Simulation summary

1. Rb2NbF2Br4 (C2/m): PET-MAD-S 1.6 (machine-learned potential) mean atomic volume 30 Å3/atom
2. Ru2Ni2Cu (I4/mmm): PET-OMat-S (machine-learned potential) mean atomic volume 12 Å3/atom